DFT results

hydroxylated monoclinic HfO2(-111) surface (2.3 terminal OH/nm², 2.3 bridging OH/nm²), Hf atom (in Br2Hf; bonded to 2 Br, and to 3 O of the surface) of the adsorbed product of the step O-H* + O-HfBr3* → (O)2HfBr2* + HBr (earlier: HfBr4 binds at O-H and loses Br as HBr), at a coverage of 0.76/nm²
functional: r²SCAN ΔSCF on r²SCAN+rVV10 geometries
remark: its lab check passed, but had no case like this; the product may have lower forms; less sure for a transition metal in a compound
ΔEB(Hf 4f7/2) relative to the substrate line: -0.09 eV
initial-state contribution to the substrate-referenced hafnium 4f7/2 binding-energy shift: -0.17 eV
Hf 4f7/2 final-state shift vs. the substrate line: 0.08 eV

OH-terminated α-cristobalite SiO2(101) bearing 4.9 single Si–OH groups per square nanometer, Hf atom (in C8H21HfN2O2; bonded to O and 2 N, and to 2 O of the surface) of the adsorbed product of the step O-Hf(NEtMe)3* + glycol → O-Hf(NEtMe)2(OCH2CH2OH)* + HNEtMe (earlier: Hf(NEtMe)4 binds at O-H and loses NEtMe as HNEtMe), at a coverage of 0.61/nm²
functional: r²SCAN ΔSCF on r²SCAN+rVV10 geometries
remark: not checked against measurements; the product may have lower forms; less sure for a transition metal in a compound
ΔBE(Hf 4f7/2) vs. Hf bonded to 4 N in Hf(NEtMe)4(g): 1.26 eV
initial-state part of the Hf 4f7/2 shift (relative to Hf bonded to 4 N in gaseous Hf(NEtMe)4): 1.54 eV
final-state (screening) part of the Hf 4f7/2 shift (relative to Hf bonded to 4 N in gaseous Hf(NEtMe)4): -0.28 eV